Computed values

Within PBEsol on HSE06 geometries, a scandium interstitial defect in c-Si (charge +2, spin 1/2, about C3v symmetry, nucleus: Si with 4 Si at 2.36 Å, 4.53 Å from the atom with the most spin, mean of 3 alike) is found to have a Voronoi spin population of the atom of 0.006 electrons.